First-principles data

1. Mg3Be7H20 (Pc): r2SCANh volume per atom 9 A^3/atom
2. Mn2LaSi2 (I4/mmm, tetragonal): r²SCAN magnetization allowing for noncollinear spins 0.50 T, E_FM − E_min (minimum over collinear and non-collinear orders) 173 meV per magnetic atom
3. orthorhombic CuSrO2: r2SCAN+U largest atomic magnetic moment 0.58 Bohr magnetons, volume magnetization μ_0M 0.00 T, energy change from FM to the most stable non-FM ordering -158 meV per magnetic atom
4. V2SrO4Se2 (P-1, triclinic): r²SCAN crystal density 4.35 g/cm^3, E_compound − E_competing phases 106 meV per atom, cohesive energy 5.26 eV per atom, density of states at the Fermi level 0.19 per eV per atom
5. InPdTi2 (I4/mmm, tetragonal): GGA-PBEsol volume per atom 17 A^3/atom
6. Mo2LaCaO7 (C2/c, monoclinic): r2SCAN+U volume per atom 13 A^3/atom
7. Pd6Ni2H (Fm-3m, cubic), double counting: fixed, bands: pbesol, kelvin: 600: PBEsol+DMFT at 600 K with a fixed double counting, paramagnetic PM-state E_gap (DMFT) 0.0 eV, DMFT mass enhancement 1/Z 1.69, linear specific-heat coefficient γ (DMFT, per f.u.) 57.8 mJ/(mol K²), maximum persistent local magnetic moment along one axis in the paramagnetic state (DMFT) 0.75 Bohr magnetons, largest DMFT instantaneous on-site magnetic moment (z component) 1.08 Bohr magnetons
8. SnV2O5 (Cmcm): r2SCAN+U largest atomic magnetic moment 1.47 Bohr magnetons, volume magnetization μ_0M 0.00 T, energy change from FM to the most stable non-FM ordering -12 meV per magnetic atom